Relaxed structures from a DFT study of these cases:
- the reaction Hf* + F* + CH3SH(g) → Hf(SCH3)* + HF(g) at a top Hf atom (originally bonded to 6 F; already out on the surface, 6.3 Å from its lattice site) on fluorinated monoclinic HfO2(-111), with 18.3 F per nm²
- the reaction Hf(SCH3)* + 3 F* → Hf vacancy + HfF3(SCH3)(g) at a top Hf atom (originally bonded to 6 F; already out on the surface, 6.3 Å from its lattice site) on fluorinated monoclinic HfO2(-111), with 18.3 F per nm²
- the reaction Hf* + 4 F* → Hf vacancy + HfF4(g) at a top Hf atom (originally bonded to 6 F; already out on the surface, 6.3 Å from its lattice site) on fluorinated monoclinic HfO2(-111), with 18.3 F per nm²
- the reaction Hf* + 4 F* + CH3SH(g) → Hf vacancy + HfF3(SCH3)(g) + HF(g) at a top Hf atom (originally bonded to 6 F; already out on the surface, 6.3 Å from its lattice site) on fluorinated monoclinic HfO2(-111), with 18.3 F per nm²
- a top Hf atom (originally bonded to 6 F; already out on the surface, 6.3 Å from its lattice site) carrying 1 SCH3 (the surface has 1 F fewer) on fluorinated monoclinic HfO2(-111), with 18.3 F per nm²

They can include metastable forms and reference structures, such as a clean host or a free molecule. Learned potentials proposed many of the starting structures, and made any amorphous part.

A slab (CF47H3Hf36O48S), relaxed in r2SCAN+rVV10 with the first 48 atoms held:
136
Lattice="11.8704 0 0 -4.9449 11.0328 0 0 0 30" pbc="T T F"
F 9.338 1.95 6.002
F 3.736 5.632 6
F -1.868 9.308 6
F 6.496 1.331 6.55
F 0.893 5.012 6.549
F 7.156 8.689 6.55
F 2.478 2.904 6.79
F 8.741 6.584 6.793
F 3.136 10.257 6.793
F -0.059 2.375 6.91
F 6.208 6.051 6.912
F 0.603 9.726 6.913
F 7.902 3.656 7.112
F 2.297 7.333 7.113
F -3.308 11.009 7.113
F 10.588 0.273 7.436
F 4.982 3.952 7.436
F -0.624 7.63 7.437
O 4.238 0.622 7.831
Hf 9.644 2.478 7.787
O -1.368 4.301 7.831
Hf 4.039 6.155 7.787
O 4.898 7.978 7.832
Hf -1.566 9.832 7.787
Hf 6.326 0.195 8.047
Hf 0.721 3.875 8.045
Hf 6.986 7.552 8.046
Hf 3.796 2.488 8.232
Hf -1.809 6.166 8.234
Hf 4.457 9.844 8.233
F 8.348 0.873 8.5
F 2.743 4.551 8.499
F -2.862 8.229 8.502
Hf 0.484 0.349 8.714
Hf 6.749 4.027 8.713
Hf 1.143 7.705 8.713
F 1.806 2.053 8.871
O 5.873 2.157 8.941
F 8.072 5.729 8.873
O 0.267 5.835 8.941
F 2.467 9.407 8.875
O 6.533 9.512 8.942
O -0.677 2.062 9.205
O 5.588 5.74 9.205
O -0.017 9.419 9.206
O 8.494 3.226 9.455
O 2.889 6.904 9.455
O -2.716 10.583 9.456
O 3.795 2.889 10.188
O -1.782 6.603 10.167
O 4.473 10.297 10.171
O 6.603 0.182 10.506
O 1.017 3.868 10.525
O 7.263 7.561 10.486
O 0.223 0.279 10.795
O 6.478 3.936 10.82
O 0.883 7.621 10.821
Hf 5.49 1.984 11.125
Hf -0.111 5.655 11.117
Hf 6.14 9.339 11.099
Hf -0.28 2.312 11.238
O -1.39 4.085 11.245
O 4.862 7.777 11.224
O 4.204 0.414 11.295
Hf 5.982 5.997 11.295
Hf 0.397 9.671 11.316
Hf 8.538 3.497 11.521
O 4.026 5.36 11.54
Hf 2.937 7.161 11.486
Hf -2.667 10.844 11.484
O 9.667 1.693 11.61
O -1.563 9.054 11.59
Hf -2.847 7.464 11.717
Hf 8.384 0.1 11.764
Hf 2.805 3.773 11.791
O 8.026 5.549 11.983
O 2.464 9.2 12.044
O 1.75 1.825 12.079
O 7.238 1.889 12.3
O 1.646 5.602 12.339
O -3.966 9.308 12.275
O -1.206 6.48 12.637
O 4.476 2.832 12.703
O 5.123 10.175 12.658
F -0.197 2.701 13.306
O 5.982 6.312 13.329
O 0.507 10.028 13.355
O 8.694 3.678 13.588
O 3.265 7.316 13.584
O -2.328 10.987 13.733
O 2.405 3.694 13.921
O -3.256 7.363 13.855
O 8.055 0.017 13.953
F 0.713 7.52 13.962
Hf 7.664 5.389 14.093
Hf 1.441 1.758 14.177
Hf 2.179 9.097 14.16
O 0.217 0.163 14.33
Hf -3.519 9.366 14.44
Hf 7.694 2.119 14.466
F 0.039 5.149 14.496
Hf 2.025 5.731 14.495
O 6.433 3.797 14.565
F 6.287 8.747 14.587
F 5.63 1.356 14.663
F 9.767 1.706 14.736
Hf -1.261 6.885 14.659
Hf 5.208 10.783 14.688
Hf 4.483 3.395 14.804
O -1.519 8.879 14.891
O 3.998 5.323 15.021
Hf -0.619 10.707 14.998
Hf 4.926 7.097 15.055
F 4.012 9.095 15.213
F 3.246 1.666 15.265
F 9.281 5.529 15.407
F 6.744 6.296 15.71
F 2.293 7.407 15.731
F 1.168 9.851 15.755
F 0.738 2.555 15.868
F 7.674 1.856 16.335
F -3.757 9.479 16.314
F 1.753 4.892 16.374
F -0.383 6.706 16.376
F 5.425 10.7 16.566
F 4.707 3.122 16.663
F -1.014 10.785 16.842
F 4.798 7.313 16.918
F -1.529 3.578 16.973
Hf 0.227 4.046 17.507
H 1.966 0.714 17.706
H 0.173 0.667 17.767
C 1.085 0.843 18.329
F 0.048 5.401 18.782
H 1.133 0.128 19.147
S 1.106 2.506 19.088

A slab (CF47H3Hf36O48S), relaxed in r2SCAN+rVV10 with the first 48 atoms held:
136
Lattice="11.8704 0 0 -4.9449 11.0328 0 0 0 30" pbc="T T F"
F 9.338 1.95 6.002
F 3.736 5.632 6
F -1.868 9.308 6
F 6.496 1.331 6.55
F 0.893 5.012 6.549
F 7.156 8.689 6.55
F 2.478 2.904 6.79
F 8.741 6.584 6.793
F 3.136 10.257 6.793
F -0.059 2.375 6.91
F 6.208 6.051 6.912
F 0.603 9.726 6.913
F 7.902 3.656 7.112
F 2.297 7.333 7.113
F -3.308 11.009 7.113
F 10.588 0.273 7.436
F 4.982 3.952 7.436
F -0.624 7.63 7.437
O 4.238 0.622 7.831
Hf 9.644 2.478 7.787
O -1.368 4.301 7.831
Hf 4.039 6.155 7.787
O 4.898 7.978 7.832
Hf -1.566 9.832 7.787
Hf 6.326 0.195 8.047
Hf 0.721 3.875 8.045
Hf 6.986 7.552 8.046
Hf 3.796 2.488 8.232
Hf -1.809 6.166 8.234
Hf 4.457 9.844 8.233
F 8.348 0.873 8.5
F 2.743 4.551 8.499
F -2.862 8.229 8.502
Hf 0.484 0.349 8.714
Hf 6.749 4.027 8.713
Hf 1.143 7.705 8.713
F 1.806 2.053 8.871
O 5.873 2.157 8.941
F 8.072 5.729 8.873
O 0.267 5.835 8.941
F 2.467 9.407 8.875
O 6.533 9.512 8.942
O -0.677 2.062 9.205
O 5.588 5.74 9.205
O -0.017 9.419 9.206
O 8.494 3.226 9.455
O 2.889 6.904 9.455
O -2.716 10.583 9.456
O 3.787 2.895 10.178
O -1.813 6.576 10.174
O 4.481 10.277 10.176
O 6.598 0.196 10.466
O 0.966 3.809 10.467
O 7.286 7.562 10.508
O 0.226 0.261 10.81
O 6.486 3.933 10.807
O 0.853 7.637 10.807
Hf 5.499 1.967 11.048
Hf -0.098 5.641 11.083
Hf 6.159 9.318 11.099
Hf -0.297 2.291 11.249
O 4.89 7.765 11.236
O 4.2 0.432 11.279
O -1.388 4.069 11.335
Hf 5.965 5.983 11.299
Hf 0.367 9.669 11.316
Hf 8.53 3.493 11.53
O 4.038 5.348 11.513
Hf 2.913 7.131 11.509
Hf -2.669 10.838 11.513
O 9.629 1.686 11.577
O -1.584 9.043 11.569
Hf 8.356 0.1 11.724
Hf -2.857 7.459 11.75
Hf 2.722 3.832 11.76
O 7.997 5.536 12.042
O 2.414 9.222 11.985
O 1.74 1.835 12.107
O 1.656 5.589 12.117
O 7.209 1.887 12.298
O -3.969 9.287 12.368
O 4.519 2.919 12.619
O -1.183 6.498 12.63
O 5.135 10.216 12.649
F -0.273 2.447 13.354
O 5.879 6.113 13.393
O 0.449 10.028 13.371
O 3.431 7.484 13.529
O 8.681 3.63 13.634
O -2.278 10.972 13.648
O 2.426 3.651 13.886
O -3.238 7.304 13.886
O 3.104 11.019 13.901
F 0.793 7.495 13.993
Hf 2.16 9.058 14.076
Hf 1.454 1.66 14.202
Hf 7.667 5.365 14.154
F 0.093 4.979 14.271
O 0.208 0.054 14.449
Hf 7.706 2.042 14.471
Hf 4.524 3.255 14.522
F 6.14 8.638 14.469
F 5.6 1.32 14.572
Hf -1.115 6.767 14.592
Hf -3.509 9.318 14.558
Hf 5.17 10.61 14.628
O 6.449 3.705 14.7
F 9.745 1.537 14.927
Hf 4.724 6.884 15.001
O -1.485 8.712 15.004
Hf -0.662 10.588 15.121
F 3.33 1.777 15.331
O 3.973 5.027 15.285
F 9.394 5.487 15.434
F 3.83 9.14 15.357
Hf 1.78 5.027 15.5
F 0.929 2.898 15.709
F 6.65 6.154 15.734
F 1.104 9.534 15.74
F 2.586 6.929 15.794
F -2.648 10.65 15.981
F 0.147 6.298 16.192
F 7.584 1.754 16.343
F 7.741 8.627 16.348
F 5.674 10.301 16.579
F 5.071 7.634 16.834
F 4.686 0.236 16.853
F 2.058 4.521 17.272
Hf 6.407 8.919 18.106
H -2.438 8.752 18.387
H -1.639 10.323 18.606
F 7.134 7.295 18.743
C -2.383 9.643 19.011
F 4.848 9.258 19.103
S -3.983 10.535 19.095
H -2.106 9.346 20.02

A slab (CF47H3Hf36O48S), relaxed in r2SCAN+rVV10 with the first 48 atoms held:
136
Lattice="11.8704 0 0 -4.9449 11.0328 0 0 0 30" pbc="T T F"
F 9.338 1.95 6.002
F 3.736 5.632 6
F -1.868 9.308 6
F 6.496 1.331 6.55
F 0.893 5.012 6.549
F 7.156 8.689 6.55
F 2.478 2.904 6.79
F 8.741 6.584 6.793
F 3.136 10.257 6.793
F -0.059 2.375 6.91
F 6.208 6.051 6.912
F 0.603 9.726 6.913
F 7.902 3.656 7.112
F 2.297 7.333 7.113
F -3.308 11.009 7.113
F 10.588 0.273 7.436
F 4.982 3.952 7.436
F -0.624 7.63 7.437
O 4.238 0.622 7.831
Hf 9.644 2.478 7.787
O -1.368 4.301 7.831
Hf 4.039 6.155 7.787
O 4.898 7.978 7.832
Hf -1.566 9.832 7.787
Hf 6.326 0.195 8.047
Hf 0.721 3.875 8.045
Hf 6.986 7.552 8.046
Hf 3.796 2.488 8.232
Hf -1.809 6.166 8.234
Hf 4.457 9.844 8.233
F 8.348 0.873 8.5
F 2.743 4.551 8.499
F -2.862 8.229 8.502
Hf 0.484 0.349 8.714
Hf 6.749 4.027 8.713
Hf 1.143 7.705 8.713
F 1.806 2.053 8.871
O 5.873 2.157 8.941
F 8.072 5.729 8.873
O 0.267 5.835 8.941
F 2.467 9.407 8.875
O 6.533 9.512 8.942
O -0.677 2.062 9.205
O 5.588 5.74 9.205
O -0.017 9.419 9.206
O 8.494 3.226 9.455
O 2.889 6.904 9.455
O -2.716 10.583 9.456
O 3.787 2.895 10.177
O -1.813 6.575 10.174
O 4.481 10.278 10.177
O 6.599 0.195 10.467
O 0.966 3.81 10.467
O 7.286 7.562 10.509
O 0.226 0.261 10.81
O 6.486 3.932 10.806
O 0.854 7.638 10.807
Hf 5.5 1.966 11.047
Hf -0.099 5.641 11.084
Hf 6.158 9.319 11.102
Hf -0.297 2.291 11.249
O 4.889 7.766 11.235
O 4.2 0.432 11.278
O -1.388 4.07 11.335
Hf 5.966 5.984 11.297
Hf 0.367 9.67 11.318
Hf 8.53 3.492 11.529
O 4.039 5.349 11.514
Hf 2.912 7.132 11.508
Hf -2.668 10.839 11.513
O 9.629 1.687 11.577
O -1.584 9.043 11.569
Hf 8.358 0.099 11.727
Hf 2.723 3.832 11.757
Hf -2.856 7.459 11.75
O 7.997 5.535 12.042
O 2.416 9.222 11.987
O 1.74 1.837 12.106
O 1.656 5.589 12.116
O 7.209 1.887 12.298
O -3.968 9.288 12.367
O 4.517 2.917 12.616
O -1.181 6.5 12.632
O 5.135 10.216 12.652
F -0.274 2.446 13.355
O 5.88 6.122 13.391
O 0.45 10.027 13.374
O 3.428 7.479 13.529
O 8.683 3.628 13.634
O -2.277 10.976 13.649
O 2.428 3.654 13.886
O -3.237 7.302 13.883
O 3.105 11.02 13.909
F 0.797 7.492 14.001
Hf 2.159 9.06 14.077
Hf 1.455 1.661 14.2
Hf 7.67 5.365 14.153
F 0.096 4.979 14.27
O 0.209 0.055 14.445
Hf 7.707 2.044 14.47
Hf 4.523 3.252 14.519
F 6.138 8.636 14.463
F 5.599 1.321 14.573
Hf -1.114 6.766 14.595
Hf -3.505 9.318 14.553
Hf 5.174 10.611 14.639
O 6.446 3.709 14.685
F 9.741 1.537 14.94
Hf 4.726 6.887 14.988
O -1.483 8.711 15
Hf -0.664 10.588 15.134
F 3.327 1.779 15.334
O 3.98 5.029 15.281
F 9.393 5.483 15.429
F 3.835 9.129 15.358
Hf 1.784 5.028 15.498
F 0.931 2.9 15.709
F 6.639 6.14 15.733
F 1.109 9.536 15.744
F 2.596 6.927 15.803
F -2.653 10.646 15.984
F 0.153 6.292 16.193
F 7.569 1.795 16.348
F 7.745 8.605 16.325
F 5.682 10.297 16.58
F 5.093 7.643 16.841
F 4.686 0.24 16.856
F 2.08 4.518 17.269
Hf 6.434 8.828 18.098
H 5.661 5.282 18.335
F -4.187 10.124 18.651
S 7.349 6.846 19.123
F 4.916 9.171 19.163
C 5.824 5.834 19.259
H 4.953 6.448 19.481
H 5.978 5.133 20.076
